Simulation summary

hydroxylated MgO(111), with 13.1 bridging OH per nm², Mo atom (in ClMoO2; bonded to 2 O and Cl, and to 3 O of the surface) of the adsorbed product of the step O-H* + MoO2Cl2 → O-MoO2Cl* + HCl, coverage 1.09 per nm² / HSE06 ΔSCF on r2SCAN+rVV10 geometries (remark: its lab check passed, but had no case like this; its calibration, in a metal, may not carry over; the product may have lower forms; less sure, as electrons probably drifted into a level that the hole pulls down; functionals disagree widely; less sure for a transition metal in a compound) / Mo 3d5/2 BE (vs. E$_{vac}$ of the adsorbate-free surface, one-point calibration to experiment) 235.60 eV
hexagonal gallium nitride, Au incorporated on the Ga sublattice (Au$_{Ga}$), in its lowest form at each charge / HSE (remark: not checked against measurements) / (+1/0) charge transition level above the VBM at -1.5% hydrostatic volume change 0.870 eV / (+1/0) charge transition level above the VBM at +1.5% hydrostatic volume change 0.876 eV / Fermi level above E$_{V}$ at which the stable charge state changes between +1 and 0, with +2% biaxial strain in the (001) plane 0.724 eV / thermodynamic transition level (+1/0) relative to the valence band maximum, uniaxial stress along [100] giving -1% strain, energetically preferred orientation 0.801 eV / thermodynamic transition level (+1/0) relative to the valence band maximum, uniaxial stress along [100] giving +1% strain, energetically preferred orientation 0.783 eV
CdF2(111), reaction Cd* + 2 F* + CH4(g) → Cd vacancy + CdF(CH3)(g) + HF(g) at a top Cd atom (originally bonded to 7 F), 1.50 nm² cell / RPBE//r2SCAN+rVV10 (remark: r2SCAN+rVV10 missed its lab check on which materials etch) / overall reaction energy per removed atom 2.86 eV
amorphous SiO$_{2}$ with 4.1 OH/nm², reaction [C2H3O2]* + HfCp(NMe2)3 → NMe2* + [C2H3O2]Hf(C5H5)(NMe2)2 (HfCp(NMe2)3 = (cyclopentadienyl)tris(dimethylamido)hafnium) at a full inhibitor layer of acetic acid (bound by AcOH + OH* → C2H3O2* + H2O; 3.4 per nm²), 1.45 nm² cell, gas at 10 Pa / transition-state theory on HSE06-D3(BJ)//r2SCAN+rVV10 (remark: not checked against measurements; an unconfirmed saddle; one patch of a glass that a learned potential made; the slab has a lower form; with estimated vibrations) / base-10 logarithm of the unimolecular rate constant from the adsorbed state in s⁻¹ at 250 °C -1.5